Crystal	Space group	Case	Functional	γ_surf [J m-2]
Mo5Si2Ti(110) surface	P-4m2, No. 115	half a plane of Si termination above 2 Mo	DFT (r2SCAN)	2.86
Ca2O8V3(31-1) surface	C2/m, No. 12	2 O termination above VO	r²SCAN+U	0.67
Ba5Au2In	I4/mcm	(102) surface, ending in Au over Ba	DFT (r2SCAN)	0.42
BrLuMoO4(001) surface	P-1, No. 2	O termination above Br and Mo	DFT (r2SCAN)	0.51
HgSeSn(111) surface	Cmme, No. 67	half a plane of Hg termination above Sn	r²SCAN+rVV10	0.45
LaCuSi	P63/mmc	(10-12) surface, ending in CuSi over 2 La	DFT (r2SCAN)	1.09
Al3Ir(0001) surface	P63/mmc, No. 194	Al termination above IrAl	DFT (r2SCAN)	1.52
CoGaHo(100) surface	Pnma, No. 62	Ho termination above Co	DFT (r2SCAN)	1.66